{"formula": "Zn2TiO4", "sg": "No. 95", "case": "hole self-trapping", "xc": "DFT-r2SCAN", "self-trapping energy [eV]": 0.47, "level energy relative to the VBM (E − E_VBM) [eV]": 1.29, "lattice distortion energy [eV]": 0.82, "barrier height for site-to-site hopping [eV]": 0.19}
{"formula": "AlVO4", "sg": "P-1", "case": "self-trapped hole", "xc": "DFT-r2SCAN", "self-trapping energy [eV]": 0.53, "level energy relative to the VBM (E − E_VBM) [eV]": 1.39, "lattice distortion energy [eV]": 0.86, "barrier height for site-to-site hopping [eV]": 0.26}